First-principles data

Q: What does DFT (LDA) give for CdBeSSe (P3m1, #156) (under biaxial strain of -2.25% in the (0001) plane)?
A: The electron effective mass is 0.12 m₀.

Q: What does WC give for 3C-SiC (F-43m, #216) (under uniaxial strain of +1% in the [110] direction) (remark: doubtful: the result may have an error that comes from the set-up or the analysis)?
A: The electron effective mass is 0.30 m₀.
When unstrained SiC (cubic, F-43m) is measured, the electron mass is 0.345 m_e (average mass at X valley).

Q: What does PBEsol+SOC give for the potassium tin phosphide KSnP (P63mc, #186) (remark: doubtful)?
A: The electron effective mass is 0.31 m₀.

Q: What does DFT (r2SCAN) give for ceria (CeO2) (P = 5 GPa) (remark: doubtful)?
A: The electron effective mass is 3.29 m₀.

Task: estimate the DFT-PBEsol result for GaBP2 (R3m).
Answer: electron effective mass 0.31 m₀

Task: estimate the DFT-PBEsol result for the lanthanum yttrium oxide LaYO3 (P3m1, #156) (P = 3 GPa).
Answer: electron effective mass 0.97 m₀

Task: estimate the GLLB-SC result for CdPbF4 (P4/mmm).
Answer: electron effective mass 0.54 m₀

Task: estimate the DFT (r2SCAN) result for zinc-blende InP (F-43m, #216) (P = 4 GPa).
Answer: electron effective mass 0.09 m₀
In the lab, InP (zincblende, F-43m) at ambient pressure shows an electron mass of 0.08 m_e (298 K).

Q: What does DFT (LDA) give for GaB2N2P (P3m1, #156)?
A: The electron effective mass is 0.40 m₀.

Q: What does RPBE give for ZnGeN2 (R-3m, #166) (under biaxial strain of +1.2% in the (0001) plane)?
A: The electron effective mass is 0.50 m₀.

Q: What does rev-vdW-DF2 give for zinc-blende ZnS (F-43m) (+1.6% biaxial strain in the (001) plane, other dimensions held)?
A: The electron effective mass is 0.16 m₀.
As measured, unstrained ZnS (zincblende, F-43m) has an electron mass of 0.34 m_e (average mass at zone centre).

Q: What does TASK give for the strontium zinc nitride Sr2ZnN2 (I4/mmm, #139)?
A: The electron effective mass is 0.61 m₀.

Q: What does GLLB-SC give for zinc-blende CdS (F-43m)?
A: The electron effective mass is 0.17 m₀.
In the lab, CdS (phase not stated) shows an electron mass of 0.2 m_e (isotropic).

Q: What does mBJ give for B8P7N (P3m1, #156)?
A: The electron effective mass is 0.60 m₀.

Q: What does DFT-PBEsol give for antifluorite Li2Te (Fm-3m, #225) (ε = +2.4% along [111], all other strain components zero)?
A: The electron effective mass is 0.35 m₀.

Task: estimate the DFT-PBE result for the magnesium cadmium beryllium sulfide MgCdBeS3 (P3m1, #156).
Answer: electron effective mass 0.24 m₀